DFT results

crystal; symmetry; system; functional; remark; work function [eV]
WMo; Cmmm; (100) surface, 11.0 Å film; PBE; -; 4.02
Ti2TaW3 (11-20); #156; 6.7 Å thick film; PBEsol; -; 4.79
SrAg2Si2; I4/mmm; (100) surface, 4.3 Å film; PBEsol; -; 3.33
fluorite-type Al2Cu (110); -; 10.2 Å thick film; PBE; -; 4.51
AuAg3; R-3m; (11-20) surface, 5.9 Å film; PBE; -; 4.37
HfZrTiN3; Imm2; (010) surface, 4.5 Å film; PBE; -; 2.62
TiSi; -; (010) film, about 8 Å thick, with Zr for the outermost Ti; r²SCAN; -; 3.27
LiFeSSe (11-20); #156; 5.3 Å thick film; LDA; doubtful; 5.03
K2RhF6; -; (10-10) film, about 10 Å thick, with Cs for the outermost K; PBEsol; -; 4.41
WSiC2; R3m; (11-20) surface, 7.8 Å film; r²SCAN; -; 4.61
W3Ge2Si4 (010); #12; 4.6 Å thick film; RPBE; -; 4.45
hafnium diboride; -; (11-20) thin film, thickness of about 8 Å, with substitution of the outermost Hf by Sc; rev-vdW-DF2; -; 3.97